Simulation summary

When the reaction CNH2* → NH2* + C* on NiSi(010) is calculated with non-spin-polarized r2SCAN+rVV10//rev-vdW-DF2 (remark: the same calculation in rev-vdW-DF2 missed its lab check; these minima needn't be the lowest), the forward reaction barrier relative to the local minimum directly before the TS is 0.517 eV and the activation energy for the back reaction from the local minimum just after the saddle point is 1.484 eV.

We ran non-spin-polarized r2SCAN+rVV10//rev-vdW-DF2 on the reaction SiI2OH* → SiIOH* + I* on Mo5Si3(110) (remark: the same calculation in rev-vdW-DF2 missed its lab check; these minima needn't be the lowest) and found that its forward reaction barrier relative to the local minimum directly before the TS is 0.328 eV and its activation energy for the back reaction from the local minimum just after the saddle point is 0.709 eV.